First-principles data

compound  system  theory  remark  thermochemical threshold energy at 0 K [eV]
appearance of F⁺ from gaseous HfF(NH$_{3}$) under electron impact (co-products: Hf(NH$_{3}$) + 2 e⁻)  -  PBE0-D3(BJ)//ωB97X-D3(BJ)  not checked against measurements  24.47
P(NH$_{2}$)⁻ formation by electron attachment to gas-phase PH(NH$_{2}$) with loss of a neutral hydrogen atom  -  B2GP-PLYP-D3(BJ)//ωB97X-D3(BJ)  not checked against measurements; a structure keeps a stray imaginary mode  2.66
gas-phase dissociative ionization e⁻ + GeEtCl2 → GeEtCl⁺ + Cl + 2 e⁻  -  CCSD(T)//ωB97X-D3(BJ)  not checked against measurements  11.19
electron-induced ion-pair dissociation of gaseous C$_{2}$F$_{5}$CH$_{2}$OH into OH⁻ and rearranged CF$_{3}$CF$_{2}$CH$_{2}$⁺  parent molecule: 2,2,3,3,3-pentafluoro-1-propanol  B2GP-PLYP-D3(BJ)//ωB97X-D3(BJ)  not checked against measurements  10.30
gas-phase dissociative ionization e⁻ + AlH2(NEtMe) → AlH2 + NEtMe⁺ (rearranged) + 2 e⁻  -  ωB97M-V//ωB97X-D3(BJ)  not checked against measurements  9.27
appearance of O⁺ from gaseous Ta(O)H$_{2}$ under electron impact (co-products: TaH$_{2}$ + 2 e⁻)  -  PBE0-D3(BJ)//ωB97X-D3(BJ)  not checked against measurements; a ground state's spin is unsure  22.12
gas-phase dissociative electron attachment e⁻ + RuCp → Ru + Cp⁻  -  B2GP-PLYP-D3(BJ)//ωB97X-D3(BJ)  not checked against measurements; an atom's spin-orbit lowering may be too small  1.59
the gas-phase dissociative ionization e⁻ + GeH2MeCl → GeH2Cl⁺ + CH3 + 2 e⁻  -  PBE0-D3(BJ)//ωB97X-D3(BJ)  not checked against measurements  11.31
gas-phase ion-pair formation e⁻ + LaMe2(OH) → LaMe(OH)⁺ + CH3⁻ + e⁻  -  ωB97M-V//ωB97X-D3(BJ)  not checked against measurements  7.68
reaction MoO$_{2}$(NH$_{2}$)(g) + e⁻ → MoO(NH$_{2}$)(g) + O⁻(g)  -  B2GP-PLYP-D3(BJ)//ωB97X-D3(BJ)  not checked against measurements  5.43
gas-phase dissociative electron attachment e⁻ + Sn(SiMe3)Cl3 → Sn(SiMe3)Cl2 + Cl⁻  -  r2SCAN-D4//ωB97X-D3(BJ)  not checked against measurements  0.09
gas-phase ion-pair formation e⁻ + Hmmp → CH3OCHC(CH3)2OH⁺ + H⁻ + e⁻  parent molecule: 1-methoxy-2-methyl-2-propanol  r2SCAN-D4//ωB97X-D3(BJ)  not checked against measurements  9.61
the gas-phase ion-pair formation e⁻ + C3H6 → allyl⁺ + H⁻ + e⁻  parent molecule: propene, allyl: allyl radical  r2SCAN-D4//ωB97X-D3(BJ)  not checked against measurements  11.05
gas-phase electron-impact dissociative ionization MoH(CO)$_{4}$ + e⁻ → CO⁺ + MoH(CO)$_{3}$ + 2e⁻  -  ωB97M-V//ωB97X-D3(BJ)  not checked against measurements  15.62
the gas-phase dissociative electron attachment e⁻ + BH(NEtMe) → B(NEtMe) + H⁻  -  CCSD(T)//ωB97X-D3(BJ)  not checked against measurements  2.18
the gas-phase dissociative electron attachment e⁻ + SbO2Cl → SbO2 + Cl⁻  -  r2SCAN-D4//ωB97X-D3(BJ)  not checked against measurements  -1.02
gas-phase electron-impact dissociative ionization RhCl(CO)$_{2}$ + e⁻ → CO⁺ + RhCl(CO) + 2e⁻  -  PBE0-D3(BJ)//ωB97X-D3(BJ)  not checked against measurements; a ground state's spin is unsure  15.91
gas-phase dissociative electron attachment e⁻ + SiH(NHtBu) → SiH⁻ + NHtBu  -  r2SCAN-D4//ωB97X-D3(BJ)  not checked against measurements  2.68
reaction SiOCl$_{2}$(g) + e⁻ → SiCl$_{2}$⁺(g) + O⁻(g) + e⁻  -  r2SCAN-D4//ωB97X-D3(BJ)  not checked against measurements  13.46
the gas-phase dissociative ionization e⁻ + Os(OH)4 → Os(OH)3⁺ + OH + 2 e⁻  -  B2GP-PLYP-D3(BJ)//ωB97X-D3(BJ)  not checked against measurements; a ground state's spin is unsure  10.95
gas-phase dissociative electron attachment e⁻ + AlMe2(iPr) → AlMe(iPr) + CH3⁻  -  r2SCAN-D4//ωB97X-D3(BJ)  not checked against measurements  3.37
gas-phase dissociative electron attachment e⁻ + Al(O)Me → AlMe + O⁻  -  CCSD(T)//ωB97X-D3(BJ)  not checked against measurements  3.81
gas-phase electron-impact dissociative ionization Co(CO)$_{2}$(NO)(N$_{2}$) + e⁻ → CO⁺ + Co(CO)(NO)(N$_{2}$) + 2e⁻  -  B2GP-PLYP-D3(BJ)//ωB97X-D3(BJ)  not checked against measurements  15.49
gas-phase dissociative ionization e⁻ + c-C5H10 → C5H9⁺ (SMILES [CH]1CCCC1) + H + 2 e⁻  parent molecule: cyclopentane  PBE0-D3(BJ)//ωB97X-D3(BJ)  -  11.01